Q: What does PBEsol give for BaHfSb2 (space group R-3m)?
A: The formation energy per atom is -0.75 eV atom⁻¹.